Simulation summary

Within r2SCAN, an O atom (neighbours Ga at 1.84 Å (which has 4 O), Ga at 1.84 Å (4 O), Zn at 2.03 Å (4 O); 3.77 Å from the defect) at an O vacancy (charge 0; the missing O was bonded to 1 In and 2 Ga; nearest metals Ga at 1.9 Å, In at 2.2 Å, Ga at 3.0 Å, In at 3.0 Å and Zn at 3.5 Å) in amorphous InGaZnO4 (remark: such values missed their lab check; a learned potential made the glass; includes a lasting rearrangement of the glass) is found to have a C_Q (e²qQ/h) of ¹⁷O of 5.33 MHz and an electric field gradient asymmetry parameter of 0.70.